HfTa(PO4)3 [R3c] / DFT (r2SCAN) / calculated minimum direct band gap with spin-orbit coupling 4.28 eV
CsHg2AlS4 [I222] / r²SCAN+rVV10 / calculated minimum direct band gap with spin-orbit coupling 2.07 eV
ZnAu2F8 [P4/mcc] / DFT (r2SCAN) / calculated minimum direct band gap with spin-orbit coupling 2.07 eV
K3Na3SnBr8 [R-3m] / r²SCAN+rVV10 / calculated minimum direct band gap with spin-orbit coupling 3.55 eV
Li2Tl3InBr6 [C2/m] / r²SCAN+rVV10 / calculated minimum direct band gap with spin-orbit coupling 1.90 eV
Ba6Sb2AsI3 [C2/m] / r²SCAN+rVV10 / calculated minimum direct band gap with spin-orbit coupling 1.21 eV
Ba2BeSb2 [Ibam] / r²SCAN+rVV10 / calculated minimum direct band gap with spin-orbit coupling 0.63 eV
Rb2Au2SnS4 [P-1] / r²SCAN+rVV10 / calculated minimum direct band gap with spin-orbit coupling 2.18 eV